DFT results

r2SCAN+U gives Ga2VO4 in Imma a magnetization M of 0.00 μB/atom. DFT (r2SCAN) gives Ba2Ru2ZnSb4 in P-1 a magnetization M of 0.00 μB/atom. DFT (r2SCAN) predicts that Sr2LaSi in I4/mmm has a magnetization M of 0.00 μB/atom. HSE06+D3 gives Sb2SiSe5 in P-1 a magnetization M of 0.00 μB/atom. DFT (r2SCAN) gives Fe2CuBe2Al in P4/mmm a magnetization M of 0.00 μB/atom. r2SCAN+rVV10 gives Ag5PO4 in P2 a magnetization M of 0.00 μB/atom. r2SCAN+rVV10 predicts that ScCoNi3As4 in P21/m has a magnetization M of 0.00 μB/atom. r2SCAN+rVV10 predicts that Hf2Si3Bi2 in P21/c has a magnetization M of 0.00 μB/atom. DFT (r2SCAN) gives Ba3Zn3N4 in Pmmm a magnetization M of 0.03 μB/atom. r2SCAN+rVV10 predicts that Ge2Bi5 in P-1 has a magnetization M of 0.00 μB/atom. r2SCAN+rVV10 gives FeHfNS2 in P321 a magnetization M of 0.00 μB/atom. r2SCAN+rVV10 gives Ti2VTeSe4 in P3 (remark: the magnetic order is undecided) a magnetization M of 0.10 μB/atom. DFT (r2SCAN) predicts that Ta2MnNi6Ga3 in I4/mmm (remark: the magnetic order is undecided) has a magnetization M of 0.39 μB/atom. r2SCAN+rVV10 predicts that ordered GeSe0.8S0.2 in Cm has a magnetization M of 0.00 μB/atom. DFT (r2SCAN) gives Cu2Zn3O4 in P1 a magnetization M of 0.00 μB/atom. DFT (r2SCAN) predicts that NbMnAuSnSi in Cmc21 (remark: the magnetic order is undecided) has a magnetization M of 0.76 μB/atom. DFT (r2SCAN) gives Co2Pt in P-3m1 a magnetization M of 1.35 μB/atom. DFT (r2SCAN) gives Th3Co13B2 in P6/mmm (remark: the magnetic order is undecided) a magnetization M of 0.77 μB/atom. DFT (r2SCAN) gives MgVBe2 in P21/m a magnetization M of 0.01 μB/atom. r2SCAN+rVV10 predicts that AuTaWTe5 in P1 has a magnetization M of 0.00 μB/atom. hybrid DFT (HSE06) predicts that Li13Mn4(PO4)3P4 in I-42m has a magnetization M of 0.00 μB/atom. DFT (r2SCAN) predicts that Ti6Ni5Ga in P-1 (remark: the magnetic order is undecided) has a magnetization M of 0.22 μB/atom. r2SCAN+rVV10 gives PaSn in Immm a magnetization M of 0.00 μB/atom. r2SCAN+rVV10 gives V2O5 in P321 a magnetization M of 0.00 μB/atom.